r2SCAN run on cobalt disilicide (Fm-3m), C1 (fluorite) structure, hydrostatic pressure held at 4 GPa, pulled along [111] with the remaining stresses relaxed to that hydrostatic state, stress and strain zeroed after pressurization finished: lateral strain in the [1-10] direction at 1% elongation = -0.3 %, lateral strain in the [1-10] direction at 2.5% elongation = -0.7 %, lateral strain in the [1-10] direction at 5% elongation = -1.5 %, lateral strain in the [1-10] direction at 7.5% elongation = -2.3 %, lateral strain in the [1-10] direction at 8.8% elongation = -2.7 %
r2SCAN run on gallium nitride (P63mc), wurtzite, uniaxial tension along [0001], all other stress components relaxed finished: transverse strain ε⊥ orthogonal to [2-1-10] and the load under an applied tensile strain of 13.4% = -1.3 %, transverse strain ε⊥ orthogonal to [2-1-10] and the load under an applied tensile strain of 15% = -1.2 %, transverse strain ε⊥ orthogonal to [2-1-10] and the load under an applied tensile strain of 17.5% = -0.8 %
r2SCAN run on gallium arsenide (F-43m), ordered substitutional alloy with Be occupying 1/8 of the Ga sites, neutral Ga7BeAs8 supercell, space group F-43m, uniaxial tension along [111], all other stress components relaxed finished: transverse strain ε⊥ orthogonal to [1-10] and the load under an applied tensile strain of 1% = -0.2 %, transverse strain ε⊥ orthogonal to [1-10] and the load under an applied tensile strain of 2.5% = -0.5 %, transverse strain ε⊥ orthogonal to [1-10] and the load under an applied tensile strain of 5% = -1.0 %, transverse strain ε⊥ orthogonal to [1-10] and the load under an applied tensile strain of 7.5% = -1.4 %, transverse strain ε⊥ orthogonal to [1-10] and the load under an applied tensile strain of 10% = -1.6 %, transverse strain ε⊥ orthogonal to [1-10] and the load under an applied tensile strain of 12.5% = -1.8 %
r2SCAN run on indium antimonide (F-43m), under uniaxial tension along [110], all other stress components relaxed finished: lateral strain in the [001] direction at 15% elongation = -8.9 %, lateral strain in the [001] direction at 17.5% elongation = -10.7 %, lateral strain in the [001] direction at 20% elongation = -12.9 %, lateral strain in the [001] direction at 22.5% elongation = -15.7 %, lateral strain in the [001] direction at 23.8% elongation = -17.2 %, lateral strain in the [001] direction at 25% elongation = -19.7 %
r2SCAN run on Ta (Im-3m), in tension along [221], other stresses relaxed finished: transverse strain ε⊥ orthogonal to [1-10] and the load under an applied tensile strain of 1% = -0.4 %, transverse strain ε⊥ orthogonal to [1-10] and the load under an applied tensile strain of 2.5% = -1.0 %, transverse strain ε⊥ orthogonal to [1-10] and the load under an applied tensile strain of 5% = -2.0 %, transverse strain ε⊥ orthogonal to [1-10] and the load under an applied tensile strain of 7.5% = -3.2 %, transverse strain ε⊥ orthogonal to [1-10] and the load under an applied tensile strain of 10% = -5.2 %, transverse strain ε⊥ orthogonal to [1-10] and the load under an applied tensile strain of 12.5% = -5.8 %
r2SCAN run on aluminum nitride (P63mc), wurtzite phase, tensile loading in the [0001] direction under 8 GPa constant confining pressure, remaining stresses relaxed, stress and strain measured from the hydrostatically compressed state finished: transverse strain ε⊥ orthogonal to [2-1-10] and the load under an applied tensile strain of 1% = -0.2 %, transverse strain ε⊥ orthogonal to [2-1-10] and the load under an applied tensile strain of 2.5% = -0.5 %, transverse strain ε⊥ orthogonal to [2-1-10] and the load under an applied tensile strain of 5% = -0.9 %, transverse strain ε⊥ orthogonal to [2-1-10] and the load under an applied tensile strain of 7.5% = -1.2 %, transverse strain ε⊥ orthogonal to [2-1-10] and the load under an applied tensile strain of 10% = -1.5 %, transverse strain ε⊥ orthogonal to [2-1-10] and the load under an applied tensile strain of 12.5% = -1.6 %
r2SCAN run on nickel monoaluminide (Pm-3m), uniaxial tension along [100] superimposed on a constant hydrostatic pressure of 8 GPa, other stress components relaxed, stress and strain relative to the hydrostatic state (remark: past the first instability in r2SCAN) finished: transverse strain ε⊥ orthogonal to [010] and the load under an applied tensile strain of 40% = -10.9 %, transverse strain ε⊥ orthogonal to [010] and the load under an applied tensile strain of 42.5% = -11.2 %, transverse strain ε⊥ orthogonal to [010] and the load under an applied tensile strain of 45% = -11.3 %, transverse strain ε⊥ orthogonal to [010] and the load under an applied tensile strain of 47.5% = -11.5 %, transverse strain ε⊥ orthogonal to [010] and the load under an applied tensile strain of 50% = -11.7 %, transverse strain ε⊥ orthogonal to [010] and the load under an applied tensile strain of 52.5% = -11.8 %
r2SCAN run on Ir (Fm-3m), under a constant hydrostatic pressure of 4 GPa, in tension along [100], other stresses relaxed, stress and strain counted from the hydrostatic state (remark: past the first instability in r2SCAN) finished: transverse strain ε⊥ orthogonal to [010] and the load under an applied tensile strain of 12.5% = -2.8 %, transverse strain ε⊥ orthogonal to [010] and the load under an applied tensile strain of 15% = -3.4 %, transverse strain ε⊥ orthogonal to [010] and the load under an applied tensile strain of 17.5% = -3.9 %, transverse strain ε⊥ orthogonal to [010] and the load under an applied tensile strain of 20% = -4.3 %, transverse strain ε⊥ orthogonal to [010] and the load under an applied tensile strain of 22.5% = -4.8 %, transverse strain ε⊥ orthogonal to [010] and the load under an applied tensile strain of 25% = -5.2 %
r2SCAN run on indium phosphide (F-43m), under [111] uniaxial compressive stress finished: lateral strain normal to both the load axis and [1-10] at 0.8% axial compression = 0.2 %, lateral strain normal to both the load axis and [1-10] at 2% axial compression = 0.5 %, lateral strain normal to both the load axis and [1-10] at 4% axial compression = 1.0 %, lateral strain normal to both the load axis and [1-10] at 6% axial compression = 1.5 %, lateral strain normal to both the load axis and [1-10] at 8% axial compression = 2.0 %, lateral strain normal to both the load axis and [1-10] at 10% axial compression = 2.6 %